At the rVV10 level, a nanosheet of TaW2S6 (Cm) (1 layer) shows a vacuum work function of 5.81 eV.
According to r2SCAN, the (10-10) surface of Fe7GaAl4 (P-3m1) (3.5 Å film) has a vacuum work function of 4.28 eV.
According to r²SCAN+SOC, the (11-20) surface of BaSc2S3 (P-3m1) (5.7 Å film) has a vacuum work function of 2.26 eV.
At the PBEsol level, the (11-20) surface of Co3Pd2Ni3 (R3m) (5.1 Å film) shows a vacuum work function of 4.64 eV.
According to r²SCAN+SOC, the (11-20) surface of Pt3CuAl6 (P3m1) (6.3 Å film) has a vacuum work function of 4.70 eV.
At the rev-vdW-DF2 level, the (001) surface of PtGaS (P2_1) (8.4 Å film) (remark: doubtful) shows a vacuum work function of 5.13 eV.
At the HSE06 level, the (110) surface of Sc5RuPd4 (P4/mmm) (4.6 Å film) shows a vacuum work function of 3.52 eV.
At the PBEsol level, the (10-10) surface of Y2MnGa3 (P6_3/mmc) (14.3 Å film) shows a vacuum work function of 3.12 eV.